{"compound": "Sr2CoAuN", "space_group": "P4/mmm", "system": "Fe substituting for Au, 1 in 6", "method": "r2SCAN", "remark": "doubtful: the cells may be in different spin or electronic states, so their differences needn't come from the stated change", "substitution energy E_sub [eV]": 2.78}
{"compound": "Ti3AlC", "space_group": "R-3m", "system": "Br substituting for C, 1 in 7", "method": "r²SCAN+SOC", "remark": "doubtful: it includes the strain energy of another functional's geometry", "substitution energy E_sub [eV]": 5.12}
{"compound": "intermetallic MgPd3Au3", "space_group": "P63/m", "system": "Ag_Pd, 1 in 12", "method": "PBEsol", "substitution energy E_sub [eV]": 0.25}
{"compound": "Ba2LaSbO6", "space_group": "C2/m", "system": "Bi_Sb, 1 in 4", "method": "PBEsol", "substitution energy E_sub [eV]": 2.47}
{"compound": "Na5BrI4", "space_group": "I4/mmm", "system": "Te_I (site 2 of 2), 1 in 12", "method": "LDA", "remark": "doubtful: it includes the strain energy of another functional's geometry", "substitution energy E_sub [eV]": 3.23}
{"compound": "Ni7Sn", "space_group": "Fm-3m", "system": "Pt substituting for Ni (next to 12 Ni), 1 in 28", "method": "r2SCAN", "remark": "doubtful", "substitution energy E_sub [eV]": -0.71}
{"compound": "Cd2Zn2S3Te", "space_group": "P3m1", "system": "P_Te (next to 1 Cd and 3 Zn), 1 in 6", "method": "vdW-DF", "remark": "doubtful: it includes the strain energy of another functional's geometry", "substitution energy E_sub [eV]": 0.65}
{"compound": "intermetallic TaFeCo4", "space_group": "F-43m", "system": "Nb_Ta, 1 in 4", "method": "PBEsol", "substitution energy E_sub [eV]": 0.17}
{"compound": "MgCd2STe2", "space_group": "Cm", "system": "Sb_Te (next to 2 Cd and 2 Mg), 1 in 12", "method": "r²SCAN+D4", "remark": "doubtful", "substitution energy E_sub [eV]": 2.20}
{"compound": "SrHf3N4 (strontium hafnium nitride)", "space_group": "P63/mmc", "system": "As_N (6-fold site), 1 in 24", "method": "MACE-MPA-0 (machine-learned potential)", "substitution energy E_sub [eV]": 3.81}
{"compound": "Pd2Sb", "space_group": "Cc", "system": "Bi substituting for Sb (9-fold site), 1 in 12", "method": "MACE-MPA-0 (machine-learned potential)", "substitution energy E_sub [eV]": 0.74}
{"compound": "Ra2CaPtO6 (radium calcium platinum oxide)", "space_group": "Fm-3m", "system": "N_O, 1 in 24", "method": "r2SCAN", "substitution energy E_sub [eV]": 4.03}
{"compound": "Sn3Ge3Si2", "space_group": "Pm", "system": "Tl_Sn (next to 2 Ge, 1 Si and 1 Sn), 1 in 12", "method": "SG4", "remark": "doubtful: it includes the strain energy of another functional's geometry", "substitution energy E_sub [eV]": 1.06}
{"compound": "tetragonal SrTiO3", "space_group": "I4/mcm", "system": "Br substituting for O (6-fold site), 1 in 24", "method": "r2SCAN", "substitution energy E_sub [eV]": 5.43}
{"compound": "L12 Pt3Sn", "system": "Ge_Pt, 1 in 24", "method": "PET-OMat-S (machine-learned potential)", "substitution energy E_sub [eV]": 1.05}
{"compound": "AgSnBi", "space_group": "F-43m", "system": "Ca substituting for Ag, 1 in 8", "method": "PBEsol", "substitution energy E_sub [eV]": -0.57}
{"compound": "lithium cuprate", "space_group": "C2/m", "system": "Mg_Li, 1 in 12", "method": "r2SCAN", "substitution energy E_sub [eV]": -0.18}
{"compound": "zircon-type scandium vanadate", "system": "Au_Sc, 1 in 6", "method": "HSE06", "substitution energy E_sub [eV]": 12.09}
{"compound": "intermetallic Hf3ZrRh2", "space_group": "P4mm", "system": "Ti_Hf (next to 5 Hf, 4 Rh and 4 Zr), 1 in 12", "method": "r2SCAN", "substitution energy E_sub [eV]": 0.16}
{"compound": "intermetallic SrIrZn2", "space_group": "P63/mmc", "system": "Au_Zn, 1 in 16", "method": "PBEsol", "substitution energy E_sub [eV]": 0.07}
{"compound": "TaWGe (tantalum tungsten germanide)", "space_group": "P31m", "system": "Zr_Ta, 1 in 9", "method": "rev-vdW-DF2", "remark": "doubtful: it includes the strain energy of another functional's geometry", "substitution energy E_sub [eV]": -0.78}
{"compound": "Hf3Ge2 (hafnium germanide)", "space_group": "P4/mbm", "system": "substitutional vanadium on the germanium site, 1 in 12", "method": "SevenNet-0 (machine-learned potential)", "substitution energy E_sub [eV]": 2.14}
{"compound": "barium tungstate", "space_group": "C2/c", "system": "Cd_W, 1 in 4", "method": "r2SCAN", "substitution energy E_sub [eV]": 12.60}
{"compound": "BaCaNi4Ge2", "space_group": "P-6m2", "system": "Mn substituting for Ni (6-fold site), 1 in 16", "method": "PBEsol", "substitution energy E_sub [eV]": 0.91}
{"compound": "VPt3S2Se6", "system": "Bi_S (next to 3 Pt) in a sheet, 1 in 6", "method": "HSE06", "remark": "doubtful: it includes the strain energy of another functional's geometry", "substitution energy E_sub [eV]": 1.04}
{"compound": "YSc2Pd4Zn", "space_group": "R-3m", "system": "Li substituting for Zn, 1 in 4", "method": "GAM", "substitution energy E_sub [eV]": 0.65}
{"compound": "intermetallic Sr3Sn5", "space_group": "Cmcm", "system": "In_Sn (11-fold site), 1 in 20", "method": "optB88-vdW", "remark": "doubtful: it includes the strain energy of another functional's geometry", "substitution energy E_sub [eV]": 0.19}
{"compound": "intermetallic Sr2Au5Al5", "space_group": "Pmmm", "system": "Pd_Au (next to 6 Al), 1 in 10", "method": "MACE-MPA-0 (machine-learned potential)", "substitution energy E_sub [eV]": -0.54}
{"compound": "Sc2Ni12P7 (scandium nickel phosphide)", "space_group": "P-6", "system": "Ta_Sc (15-fold site), 1 in 4", "method": "PET-OMat-S (machine-learned potential)", "substitution energy E_sub [eV]": 2.08}
{"compound": "Sr2HfAlO6", "space_group": "Fm-3m", "system": "Ca substituting for Sr, 1 in 8", "method": "r²SCAN+D3(BJ)", "substitution energy E_sub [eV]": 0.43}
{"compound": "RuSi4P4", "space_group": "P1", "system": "Al substituting for Si (site 2 of 4), 1 in 16", "method": "PET-OMat-S+D3(BJ) (machine-learned potential)", "substitution energy E_sub [eV]": 0.24}
{"compound": "cubic double perovskite strontium aluminum niobate", "system": "Zn_Al, 1 in 4", "method": "r²SCAN+D3(BJ)", "remark": "doubtful: it includes the strain energy of another functional's geometry", "substitution energy E_sub [eV]": 6.61}